r²SCAN run on B6Co4O13 (I-43m), F_{O} center (4-fold site), 1 out of 26 (remark: not the ground state) finished: net spin moment of the cell = 23 μB, largest spin moment on one atom = 2.535 μB
r²SCAN run on Cd5S3Te2 (Cm), As_{S} center (site 2 of 3), 1 out of 9 (remark: doubtful: the moment doesn't fit the electron count, so bands are partly filled on this k-mesh) finished: net spin moment of the cell = 0.555 μB, largest spin moment on one atom = 0.146 μB
r²SCAN run on germanium(IV) sulfide (Fdd2), Br_{S} center (site 1 of 3), 1 out of 24 finished: net spin moment of the cell = 1 μB, largest spin moment on one atom = 0.221 μB
r2SCAN+rVV10 run on In2SnMoO8 (Cmmm), neutral Sn-on-In antisite, 24-atom cell (remark: doubtful: a missing or small moment may come from starting with too little spin, or none) finished: net spin moment of the cell = 0.000 μB, largest spin moment on one atom = 0.002 μB
r²SCAN run on Cl4FeLi (I-4), Cd_{Li} center, 1 out of 5 finished: net spin moment of the cell = 24 μB, largest spin moment on one atom = 3.905 μB
AM05 run on CrH6K3 (Fm-3m), neutral Cr_{i} center, 40-atom supercell (remark: doubtful: the moment doesn't fit the electron count, so bands are partly filled on this k-mesh) finished: net spin moment of the cell = 17.4 μB, largest spin moment on one atom = 3.890 μB
r²SCAN run on Mg4Zn3O7 (R3m), N substituting for O (site 5 of 7), 14.3% N finished: net spin moment of the cell = 0.975 μB, largest spin moment on one atom = 0.628 μB
PBEsol run on K2NiF4-type Ba2O4Zr, Hf_{Ba} center, 1 out of 10 (remark: doubtful: the moment doesn't fit the electron count, so bands are partly filled on this k-mesh) finished: net spin moment of the cell = 0.889 μB, largest spin moment on one atom = 0.072 μB
r²SCAN run on ZnWO4 (P2/c), Au substituting for Zn, 1 in 4 finished: net spin moment of the cell = 1 μB, largest spin moment on one atom = 0.502 μB
r²SCAN run on CoIr9Ru2 (P4/mmm), Ga_{Co} center, 1 out of 4 (remark: doubtful) finished: net spin moment of the cell = 6.692 μB, largest spin moment on one atom = 1.993 μB
PBEsol+D3 run on CdCu2S2Se2Si (C2), Ga_{Cd} center, 1 out of 4 (remark: doubtful) finished: net spin moment of the cell = 0.064 μB, largest spin moment on one atom = 0.019 μB
r²SCAN run on Bi4Sb2Se3Te6 (P3m1), neutral V_{Bi} center (site 1 of 4), 45-atom supercell (remark: doubtful: the moment doesn't fit the electron count, so bands are partly filled on this k-mesh) finished: net spin moment of the cell = 1.495 μB, largest spin moment on one atom = 0.340 μB
r²SCAN run on stannite Cu2ZnGeS4 (I-42m), Co substituting for Ge, 1 in 4 (remark: doubtful: the moment doesn't fit the electron count, so bands are partly filled on this k-mesh) finished: net spin moment of the cell = 2.111 μB, largest spin moment on one atom = 2.119 μB
r2SCAN+rVV10 run on AlCoMn2 (F-43m), Pb_{Al} center, 1 out of 8 (remark: doubtful: the run may have ended in a false, metastable or unconverged electronic or spin state) finished: net spin moment of the cell = 65 μB, largest spin moment on one atom = 3.682 μB
r²SCAN run on α-cristobalite germanium oxide, H_{O} center, 1 out of 16 finished: net spin moment of the cell = 1 μB, largest spin moment on one atom = 0.142 μB
LDA run on Hf5N7VZr (R3m), C_{N} center (site 5 of 7), 4.76% C-doped (remark: doubtful) finished: net spin moment of the cell = 0.003 μB